{"compound": "CsIn4Cl5", "space_group": "I4/m", "method": "HISS+SOC", "computed smallest direct gap [eV]": 3.129}